Simulation summary

## single-silanol-terminated (101) surface of α-cristobalite SiO2 with a hydroxyl density of 4.9 nm⁻², etch step (*CH2)(*O)2SiF + CH3F(g) → (*CH2)(*O)SiF2 + *OCH3 (CH3F breaking the Si-O back bond; CH2 in place of one of the site's O neighbours), in-plane cell area of 1.63 nm²
r2SCAN+rVV10 results
pre-reaction highest occupied energy level of the slab with respect to vacuum: -8.19 eV
LUMO level of the slab before the etch step (E_vac = 0): -1.49 eV
out-of-plane dipole change per cell at the transition state (relative to the surface before reaction, positive outwards): 0.22 e Å